Computed values

orthorhombic Ir2Rh (No. 71), same cell size and shape as Ir2Ni / DFT (PBEsol) / density of electronic states g(E) within roughly 0.2 eV on either side of the Fermi level 0.873 states/eV per atom / Fermi velocity averaged over the Fermi surface 5.920 10⁵ m/s
tetragonal PtNiRu2 (No. 123) / PET-OMat-S (machine-learned potential) / mean atomic volume 13.6 Å3/atom
PbCd5Se6 (C2/m) / SCAN+rVV10 / mean atomic volume 23.6 Å3/atom
tetragonal ordered Al0.5Ga0.5AsO4 (No. 119) / r2SCAN+D3(BJ) / directionally averaged hole effective mass (harmonic mean) 1.730 m0 / highest Γ-point phonon frequency of the simulation cell 952.5 1/cm
cubic FeRuRhGe (No. 216) / DFT (r2SCAN) / formation energy from the elements -0.32 eV per atom
tetragonal NbWRu6Si4 (No. 139), uniaxially strained by +1% along [001] / WC / mean atomic volume 13.4 Å3/atom
rhombohedral BaTiO3 (R3m), +2.4% biaxial strain in the (0001) plane, other dimensions held / r2SCAN+rVV10 / computed E_gap 2.94 eV; vs experimental value: BaTiO3 (P4mm): band gap = 3.2 eV (undoped)
trigonal SnGeSiO6 (No. 149) / DFT (PBEsol) / electron effective mass 0.26 m0
rhombohedral Ag3Au3O4 (No. 166) / PET-OMat-S (machine-learned potential) (remark: without LO-TO splitting) / highest Γ-point phonon frequency 592 1/cm
cubic Sr2RuH6 (No. 225), +3% equibiaxial strain in (001) / r2SCAN+D3(BJ)-ATM / computed smallest direct gap 2.556 eV
LiZrRuP (F-43m) / PET-OMAD-S (machine-learned potential) (remark: without LO-TO splitting) / highest Γ-point phonon frequency 404 1/cm
B2 CoZr (No. 221) / DFT (PBEsol) (remark: not the ground state) / computed E_gap 0.00 eV
tetragonal AlPO4 (No. 82) / MACE-MPA-0 (machine-learned potential) / formation energy from the elements -2.84 eV per atom; vs experimental value: AlPO4 (phase not stated): formation enthalpy = -1733.8 kJ/mol (single crystal, 298 K)
Ca2HfZrN4 (P2/m) / hybrid DFT (HSE06) / highest Γ-point phonon frequency of the simulation cell 640.3 1/cm
cubic ordered K0.5Na0.5TaO3 (No. 225), -4.5% equibiaxial strain in (001) / mBJ / computed smallest direct gap 3.834 eV
orthorhombic Li2Al (No. 63) / hybrid DFT (HSE06) / formation energy from the elements -0.19 eV per atom